MoPd7 (Fmmm), substitutional copper on the palladium site (next to 2 Mo and 10 Pd), 1 of 28 replaced by vdW-DF2 => density of states within about 0.4 eV of the Fermi level 0.976 states/eV per atom
LaRuFeSi2 (I-4m2), substitutional zirconium on the lanthanum site, 1 of 5 replaced by rSCAN => density of states within about 0.4 eV of the Fermi level 0.629 states/eV per atom
La2Rh3CuGa4 (P-4m2), Pt substituting for Rh (4-fold site), 8.33% Pt by r²SCAN => density of states within about 0.4 eV of the Fermi level 0.661 states/eV per atom
Mg2PtAg3 (P2/m) by HSE06 => density of states within about 0.4 eV of the Fermi level 0.252 states/eV per atom